Mn2SiO5 in P-1 was studied in r2SCAN+U, where its B0 equals 134 GPa.

Within r2SCAN, Ba4N4Zr in P-1 is found to have a B0 of 57 GPa.

BeLiP in P63/mmc was studied in r2SCAN, where its B0 equals 59 GPa.

In experiments on B (phase not stated), the bulk modulus is 178 GPa (isothermal). B (elemental boron) in C2/m (non-spin-polarized) was studied in r2SCAN, where its B0 equals 213 GPa.

Within r2SCAN, L11 CuPt is found to have a B0 of 219 GPa.

Within r2SCAN, B2O7Ti2 in C2/m is found to have a B0 of 243 GPa.

In the lab, MnBr2 (P-3m1) shows a bulk modulus of 18.7 GPa. Within r2SCAN+U+rVV10, MnBr2 (manganese dibromide) in P-3m1 is found to have a B0 of 22 GPa.

Within r2SCAN, CHfV2 in I4/mmm is found to have a B0 of 180 GPa.